cubic MnFeIn4O8 in F-43m, cubic, +1% isotropic strain within the (001) plane / PBEsol (remark: not the ground state) / density 6.334 g/cm³ / mean distance to the nearest neighbour 2.084 Å / shortest distance from Fe to its first shell of neighbours 2.028 Å / longest distance from Fe to its first shell of neighbours 2.028 Å / strain normal to the (001) plane -1.227 %
In2O3 in P-3m1 / PBEsol / density 7.474 g/cm³ / mean distance to the nearest neighbour 2.157 Å / lattice constant a 3.419 Å / lattice constant c 6.093 Å / mean distance from the In site to its 7 nearest neighbours 2.304 Å; vs experimental value: In2O3 (bcc, Ia-3): density = 7.18 g/cm³
trigonal ZnSnN2 in P3m1, trigonal / PBEsol / density 6.549 g/cm³ / mean distance to the nearest neighbour 2.035 Å / lattice constant a 3.375 Å / lattice constant c 5.452 Å / mean distance from the Sn site to its first shell of neighbours 2.018 Å
Ge3Sn in R3m / r2SCAN / density 5.404 g/cm³ / mean distance to the nearest neighbour 2.510 Å / lattice constant a 4.181 Å / lattice constant c 20.50 Å / mean distance from the Sn site to its 4 nearest neighbours 2.611 Å
orthorhombic TaTiSi2 in Cmmm, orthorhombic / PBE / density 7.709 g/cm³ / mean distance to the nearest neighbour 2.579 Å / lattice constant a 3.572 Å / lattice constant b 4.560 Å / lattice constant c 7.539 Å / mean distance from the Ta site to its 12 nearest neighbours 2.839 Å
cubic Cs2YAuCl6 in Fm-3m, cubic / PBE / density 3.985 g/cm³ / mean distance to the nearest neighbour 2.895 Å / lattice constant a 10.84 Å / mean distance from the Cs site to its 12 nearest neighbours 3.833 Å
rock-salt MgS, -1% uniaxial deformation along [001] / PBEsol / density 2.712 g/cm³ / mean distance to the nearest neighbour 2.563 Å / shortest distance from S to its first shell of neighbours 2.563 Å / longest distance from S to its first shell of neighbours 2.595 Å / mean transverse strain 0.217 %; vs experimental value: unstrained MgS (Fm-3m): density = 2.68 g/cm³ (pycnometry)
orthorhombic CaTaNb2O6 in Amm2, orthorhombic / PBEsol / density 6.758 g/cm³ / mean distance to the nearest neighbour 2.016 Å / lattice constant a 2.895 Å / lattice constant b 11.66 Å / lattice constant c 7.321 Å / mean distance from the Ca site to its 12 nearest neighbours 2.730 Å